## monoclinic La₃CuGa (P2₁/m)
r2SCAN meta-GGA results
Bader volume averaged over La sites: 28.9 Å3
Bader volume averaged over Cu sites: 25.0 Å3
Bader volume averaged over Ga sites: 29.2 Å3